Computed values

With transition-state theory on RPBE with r2SCAN+rVV10's prefactor, we obtain for a single Ru adatom on W(110) with Sb in a quarter of its top layer (remark: not checked against measurements; the adatom is metastable, as it's lower once it enters or rearranges the surface; the adatom is partly embedded, or the surface buckles under it; the added element's arrangement is assumed; the prefactor is assumed, and may be tenfold off) a per-path rate constant for adatom exchange with a surface atom at 25 °C of 2.1e+10 s⁻¹ and a per-path rate constant for adatom exchange with a surface atom at 100 °C of 5.5e+10 s⁻¹.

With transition-state theory on r2SCAN+rVV10 with PBEsol's prefactor, we obtain for a single Mo adatom on one layer of pseudomorphic Co on Rh(111) (remark: not checked against measurements; a lower route may have been missed; the adatom is metastable, as it's lower once it enters or rearranges the surface; it's partly embedded in the top layer; the added element's arrangement is assumed; the prefactor is assumed, and may be tenfold off) a per-path rate constant for adatom exchange with a surface atom at 25 °C of 19000 s⁻¹, a per-path rate constant for adatom exchange with a surface atom at 100 °C of 880000 s⁻¹, a per-path rate constant for adatom exchange with a surface atom at 250 °C of 6.8e+07 s⁻¹ and a per-path rate constant for adatom exchange with a surface atom at 400 °C of 7.6e+08 s⁻¹.

With transition-state theory on RPBE with PBEsol's prefactor, we obtain for a single Ru adatom on Ru(0001) with Pb in a quarter of its top layer (remark: not checked against measurements; the adatom is metastable, as it's lower once it enters or rearranges the surface; the added element's arrangement is assumed; the prefactor is assumed, and may be tenfold off) a per-path rate constant for adatom exchange with a surface atom at 25 °C of 6.9e-10 s⁻¹, a per-path rate constant for adatom exchange with a surface atom at 100 °C of 1.6e-05 s⁻¹, a per-path rate constant for adatom exchange with a surface atom at 250 °C of 1.6 s⁻¹ and a per-path rate constant for adatom exchange with a surface atom at 400 °C of 940 s⁻¹.

With transition-state theory on r2SCAN+rVV10, we obtain for an individual Ru adatom on Cu(100) at +3% (tensile) in-plane biaxial strain (remark: not checked against measurements; the adatom is metastable, as it's lower once it enters or rearranges the surface; the prefactor is assumed, and may be tenfold off) a per-path rate constant for adatom exchange with a surface atom at 25 °C of 28000 s⁻¹, a per-path rate constant for adatom exchange with a surface atom at 100 °C of 1.2e+06 s⁻¹, a per-path rate constant for adatom exchange with a surface atom at 250 °C of 8.8e+07 s⁻¹ and a per-path rate constant for adatom exchange with a surface atom at 400 °C of 9.4e+08 s⁻¹.

With transition-state theory on r2SCAN+rVV10, we obtain for a lone Mo adatom on an Cu-doped Mo(110) surface (1/4 of top-layer sites substituted) (remark: not checked against measurements; the added element's arrangement is assumed; the prefactor is assumed, and may be tenfold off) a per-path rate constant for adatom exchange with a surface atom at 25 °C of 1.6e-07 s⁻¹, a per-path rate constant for adatom exchange with a surface atom at 100 °C of 0.0011 s⁻¹, a per-path rate constant for adatom exchange with a surface atom at 250 °C of 26 s⁻¹ and a per-path rate constant for adatom exchange with a surface atom at 400 °C of 6900 s⁻¹.

Calculations on a single Mo adatom on Ta(110) with Ni in a quarter of its top layer with transition-state theory on RPBE with PBEsol's prefactor (remark: not checked against measurements; the added element's arrangement is assumed; the prefactor is assumed, and may be tenfold off) yield a per-path rate constant for adatom exchange with a surface atom at 25 °C of 1e+07 s⁻¹, a per-path rate constant for adatom exchange with a surface atom at 100 °C of 1.4e+08 s⁻¹, a per-path rate constant for adatom exchange with a surface atom at 250 °C of 2.7e+09 s⁻¹ and a per-path rate constant for adatom exchange with a surface atom at 400 °C of 1.4e+10 s⁻¹.

Calculations on a single Co adatom on Co(0001) with In in a quarter of its top layer with transition-state theory on r2SCAN+rVV10 with RPBE's prefactor (remark: not checked against measurements; the adatom is metastable, as it's lower once it enters or rearranges the surface; the added element's arrangement is assumed; the prefactor is assumed, and may be tenfold off) yield a per-path rate constant for adatom exchange with a surface atom at 25 °C of 2.4e-11 s⁻¹, a per-path rate constant for adatom exchange with a surface atom at 100 °C of 1.1e-06 s⁻¹, a per-path rate constant for adatom exchange with a surface atom at 250 °C of 0.22 s⁻¹ and a per-path rate constant for adatom exchange with a surface atom at 400 °C of 200 s⁻¹.

Calculations on a lone Ir adatom on an Mg-doped Ir(111) surface (1/4 of top-layer sites substituted) with transition-state theory on r2SCAN+rVV10 (remark: not checked against measurements; the added element's arrangement is assumed; the prefactor is assumed, and may be tenfold off) yield a per-path rate constant for adatom exchange with a surface atom at 25 °C of 2.5e-07 s⁻¹, a per-path rate constant for adatom exchange with a surface atom at 100 °C of 0.0016 s⁻¹, a per-path rate constant for adatom exchange with a surface atom at 250 °C of 36 s⁻¹ and a per-path rate constant for adatom exchange with a surface atom at 400 °C of 9300 s⁻¹.